First-principles data

substitutional W on an Zn site with added H near the amorphous HfO<sub>2</sub>/amorphous InGaZn<sub>4</sub>O<sub>7</sub> interface, 0.3 Å into the amorphous HfO2 from interface 1 | r²SCAN (remark: one site in one model; one charge is only metastable; the passivant doesn't stay bonded at the defect; includes a wider rearrangement of the stack; the same calculation in HSE06 missed its lab check) | transition level above valence band of amorphous InGaZn4O7 (+4/+3): 2.57 eV